Calculated properties

Crystal & Symmetry & System & Method & Remark & Result & observed \\
\hline
rhombohedral Co3Ti & R-3m & (0001) surface, d_slab = 6.1 Å & BEEF-vdW & doubtful & DOS within ~0.2 eV of EF 1.106 states/eV per atom; spin polarization ratio near the Fermi energy -62.96 %; highest spin moment of any atom 1.295 μB & - \\
Hf3ZrIn3 & P63/m & neutral Zr interstitial, 28-atom cell & HSE12 & - & DOS within ~0.4 eV of EF 0.443 states/eV per atom & - \\
AuAl7 & Fm-3m & In substituting for Al (next to 12 Al), 1 in 56 & DFT-HSE06 & doubtful & DOS within ~0.4 eV of EF 0.313 states/eV per atom & - \\
tetragonal Pd2Co3Fe5 & P4/mmm & - & PET-OMat-S (machine-learned potential) & - & average volume per atom 12.4 Å³ per atom & - \\
rhombohedral InScO3 & R3 & phosphorus replacing oxygen (P_{O}) (site 2 of 2), sublattice concentration 1/24 & DFT-r2SCAN & - & unit cell dimension a 5.490 Å; unit-cell parameter c 15.18 Å; ΔV_atom/V_atom 2.644 % & - \\
monoclinic GaPt2Zr2 & C2/c & (100) surface, d_slab = 4.4 Å & HSEsol & doubtful: it includes the strain energy of another functional's geometry & surface energy σ 1.98 J/m2 & - \\
TaRuRh2 & P4/mmm & - & DFT-r2SCAN & - & DOS within ~0.4 eV of EF 0.724 states/eV per atom & - \\
orthorhombic InBaSb & Pnma & - & DFT-r2SCAN & - & unit cell dimension a 8.454 Å; lattice constant b 5.232 Å; unit-cell parameter c 10.07 Å; mass density 5.576 g/cm^3; average nearest-neighbor distance ⟨dNN⟩ 3.098 Å; minimum distance between any two atoms 2.919 Å & - \\
tetragonal Cu4Pd5 & I4/mmm & (101) surface, d_slab = 6.7 Å & SOGGA & - & workfunction 4.93 eV & - \\
kesterite CZTSe & I-4 & - & r²SCANh & doubtful & theoretical largest eigenvalue gap in the neighborhood of the Fermi level 0.641 eV & band gap 1.05 eV (single crystal, electrolyte electroreflectance) \\
orthorhombic AlGa2N2P & Imm2 & (100) surface, d_slab = 10.2 Å & GAM & - & theoretical lowest direct band-gap energy E_dir 1.975 eV & - \\
tetragonal Zr2N2O & I4/mmm & - & HISS & doubtful & mh* (harmonic average over directions) 0.708 m_0 & - \\